First-principles data

| formula | system | method | remark | Hf 4f7/2 CLS relative to the substrate component [eV] |
|---|---|---|---|---|
| monoclinic HfO2(001) hydroxylated to 7.6 bridged OH groups/nm² | Hf atom (in C7H12HfNO; bonded to O, N and 5 C, and to 3 O of the surface) of the adsorbed product of the step O-Hf(C5H5)(NMe2)2* + H2O → O-Hf(C5H5)(NMe2)(OH)* + HNMe2 (earlier: HfCp(NMe2)3 binds at O-H and loses NMe2 as HNMe2), coverage 0.95 × 10¹⁴ cm⁻² | HSE06 ΔSCF on r2SCAN+rVV10 geometries | its lab check passed, but had no case like this; the product may have lower forms; less sure for a transition metal in a compound | 0.14 |